CHOH on (111)-oriented rhodium with a preadsorbed MeCp density of 1.9 × 10¹⁴ cm⁻², lateral cell area: 1.57 nm²
functional: RPBE//rev-vdW-DF2
remark: the same calculation in rev-vdW-DF2 missed its lab check on clean surfaces; the clean surface's cell may differ in width
shift in adsorption energy vs. the clean surface (positive if weaker): 0.16 eV

MoO₂I adsorbed on O-precovered Mo(110) with 6.2 O atoms per nm², lateral cell area: 1.12 nm²
functional: r2SCAN+rVV10//rev-vdW-DF2
remark: the same calculation in rev-vdW-DF2 missed its lab check on clean surfaces; the layer rearranges into a higher form than its reference, and a lower one may exist; a bond is so stretched that an adsorbate may be little more than its pieces; an adsorbed state may be short-lived
shift in adsorption energy vs. the clean surface (positive if weaker): 1.53 eV

adsorbed SiH₂I₂ on the Si-terminated tetragonal-phase MoSi₂(112) slab with a preadsorbed (CH₃)₃CN coverage of 2.4 nm⁻², lateral cell area: 1.65 nm²
functional: optB88-vdW//rev-vdW-DF2
remark: the same calculation in rev-vdW-DF2 missed its lab check on clean surfaces; the clean surface's cell may differ in width
shift in adsorption energy vs. the clean surface (positive if weaker): 0.13 eV

COOH adsorbed on Ir(211) precovered with 1.6 hfac per nm², 1.82 nm² cell, hfac: hexafluoroacetylacetonate
functional: rev-vdW-DF2
remark: this method missed its lab check on clean surfaces; the clean surface's cell may differ in width
shift in adsorption energy vs. the clean surface (positive if weaker): -0.15 eV

SiH₂CH₃ coadsorbed with a pre-existing Cp adlayer (1.9 per nm²) on Co/Si-terminated CoSi(100), lateral cell area: 1.56 nm²
functional: r2SCAN+rVV10//rev-vdW-DF2
remark: the same calculation in rev-vdW-DF2 missed its lab check on clean surfaces; the slab's lower magnetic state isn't used; the clean surface's cell may differ in width
shift in adsorption energy vs. the clean surface (positive if weaker): 0.00 eV

OOH adsorbed on Ru(0001) precovered with 1.9 (EtCp) per nm², 1.59 nm² cell
functional: optB88-vdW//rev-vdW-DF2
remark: the same calculation in rev-vdW-DF2 missed its lab check on clean surfaces; an adsorbed state may be short-lived; a bond is so stretched that an adsorbate may be little more than its pieces; includes a transfer of charge that depends on the cell, and is probably overstated; the clean surface's cell may differ in width
shift in adsorption energy vs. the clean surface (positive if weaker): 0.01 eV

PF₃ on the Ni-terminated (100) surface of δ-Ni₂Si (axes b < a < c) bearing 15.3 Si atoms per nm², lateral cell area: 1.05 nm²
functional: optB88-vdW//rev-vdW-DF2
remark: the same calculation in rev-vdW-DF2 missed its lab check on clean surfaces; it binds differently on the clean surface
shift in adsorption energy vs. the clean surface (positive if weaker): 1.23 eV

SiHI₂ on Si-terminated tetragonal WSi₂(112) with 5.6 preadsorbed I atoms per nm², lateral cell area: 1.24 nm²
functional: rev-vdW-DF2
remark: this method missed its lab check on clean surfaces; the surface itself rearranges; the layer rearranges into a higher form than its reference, and a lower one may exist; an adsorbed state may be short-lived; the layer has a lower arrangement that the search missed; may include a further rebuilding of the surface
shift in adsorption energy vs. the clean surface (positive if weaker): 1.40 eV

SiH3SiH2SiH2 adsorbed on Si-terminated CoSi2(111) precovered with 3.6 CO per nm², 1.12 nm² cell
functional: optB88-vdW//rev-vdW-DF2
remark: the same calculation in rev-vdW-DF2 missed its lab check on clean surfaces; a pose with a barely broken bond is lower; an adsorbed state may be short-lived
shift in adsorption energy vs. the clean surface (positive if weaker): 0.27 eV

SiHCl3 adsorbed on Si-terminated MnP-type RhSi(011) (axes b < a < c) precovered with 3.8 CH2CHCH2 per nm², lateral cell area: 1.58 nm²
functional: r2SCAN+rVV10//rev-vdW-DF2
remark: the same calculation in rev-vdW-DF2 missed its lab check on clean surfaces; the layer has a lower arrangement that the search missed; it binds differently on the clean surface
shift in adsorption energy vs. the clean surface (positive if weaker): 0.06 eV

MoOCl₄/Si-terminated Mo₃Si(110) with an Cl precoverage of 7.4 nm⁻², lateral cell area: 1.35 nm²
functional: RPBE//rev-vdW-DF2
remark: the same calculation in rev-vdW-DF2 missed its lab check on clean surfaces; the layer rearranges into a higher form than its reference, and a lower one may exist; it binds differently on the clean surface
shift in adsorption energy vs. the clean surface (positive if weaker): 2.12 eV

AlH3(N(CH3)3) adsorbed on Al-terminated θ-CuAl2(001) precovered with 3.3 (Cp) per nm², lateral cell area: 1.83 nm²
functional: r2SCAN+rVV10//rev-vdW-DF2
remark: the same calculation in rev-vdW-DF2 missed its lab check on clean surfaces; the surface itself rearranges; an adsorbed state may be short-lived; the search may have missed a lower arrangement of the layer; the clean surface's cell may differ in width
shift in adsorption energy vs. the clean surface (positive if weaker): 0.95 eV

SiH3N(CH3)2 adsorbed on Si-terminated IrSi(011) (axes b < a < c) precovered with 2.5 CH2CHCH2 per nm², 1.57 nm² cell
functional: optB88-vdW//rev-vdW-DF2
remark: the same calculation in rev-vdW-DF2 missed its lab check on clean surfaces; the layer rearranges into a higher form than its reference, and a lower one may exist; it may split as it lands; a pose with a barely broken bond is lower; an adsorbed state may be short-lived
shift in adsorption energy vs. the clean surface (positive if weaker): 1.01 eV